Computed values

Crystal & Space group & System & Theory & Remark & Substitution energy [eV] \\
\hline
ordered PbS$_{0.5}$Se$_{0.5}$ & P4mm, no. 99 & Ag dopant on a Pb site (Ag$_{\mathrm{Pb}}$) (next to 2 S and 4 Se), substituted fraction x = 1/16 & r²SCAN & - & 1.60 \\
Al$_{3}$Cu$_{2}$Ni & P2/m, no. 10 & Co dopant on a Ni site (Co$_{\mathrm{Ni}}$), substituted fraction x = 1/4 & DFT-LDA & doubtful: it includes the strain energy of another functional's geometry & -0.06 \\
MoWSSe$_{3}$ & P3m1, no. 156 & P dopant on a Se site (P$_{\mathrm{Se}}$) (site 3 of 3), -2% (0001) epitaxial strain, dopant fraction 1/12 & GGA-PBE & doubtful: it includes the strain energy of another functional's geometry & 1.22 \\
β-bismuth monoiodide & - & Si dopant on a Bi site (Si$_{\mathrm{Bi}}$) (3-fold site), substituted fraction x = 1/12 & rev-vdW-DF2 & - & 1.44 \\
SnSi5 & P-3m1 & Al substituting for Si (site 4 of 5), 1 in 30 & r²SCAN & - & 0.36 \\
Zn$_{2}$MgO$_{3}$ & R3, no. 146 & Cu dopant on a Zn site (Cu$_{\mathrm{Zn}}$) (site 2 of 2), substituted fraction x = 1/8 & GGA-PBE & doubtful: it includes the strain energy of another functional's geometry & 2.80 \\
tin nitride (Sn$_{3}$N$_{4}$) & P31c, no. 159 & C dopant on a N site (C$_{\mathrm{N}}$) (site 4 of 4), substituted fraction x = 1/16 & PBEsol+D3 & doubtful: it includes the strain energy of another functional's geometry & 3.30 \\
orthorhombic magnesium silicon nitride & Pna2$_{1}$, no. 33 & C dopant on a N site (C$_{\mathrm{N}}$) (site 1 of 2), substituted fraction x = 1/16 & DFT-LDA & doubtful: it includes the strain energy of another functional's geometry & 5.29 \\
Ga$_{2}$In$_{2}$SSe$_{3}$ & P3m1, no. 156 & Co dopant on an In site (Co$_{\mathrm{In}}$) (next to 1 Ga and 3 Se), substituted fraction x = 1/8 & GGA-PBE & doubtful: it includes the strain energy of another functional's geometry & 1.71 \\
zinc-blende InP & F-43m & Se substituting for P, 1 in 16 & PET-OMat-S+D3(BJ) (machine-learned potential) & - & -0.51 \\
AlGaY$_{2}$N$_{4}$ & P2/m, no. 10 & Pb dopant on a Ga site (Pb$_{\mathrm{Ga}}$), substituted fraction x = 1/4 & PET-OMAD-S+D3(BJ) (machine-learned potential) & - & 2.97 \\
Ge3Si3N8 & R3 & C substituting for N (next to 3 Si), 1 in 16 & MACE-MPA-0 (machine-learned potential) & - & 2.25 \\